Simulation summary

[r2SCAN meta-GGA] ordered Rb₀.₂₅K₀.₇₅Li₃SiO₄ (I4/m): ion-clamped dielectric constant (r²SCAN) = 2.60
[r2SCAN meta-GGA] Sc₁₂MgCu₁₂Sr₁₁Se₃₆ (Imm2): ρ_calc = 5.24 g cm⁻³, signed distance to the hull of all other phases (positive above) = 12 meV atom⁻¹, E_coh = 4.53 eV atom⁻¹
[r²SCANh] ZnNaAs (P4/nmm): calculated minimum direct band gap = 1.44 eV, bandgap calculated with spin–orbit coupling (SOC) = 1.35 eV, ρ_calc = 4.48 g cm⁻³, signed distance to the hull of all other phases (positive above) = -97 meV atom⁻¹
[GGA-PBEsol] AuSc₂ (001) surface (Pnma): workfunction = 3.12 eV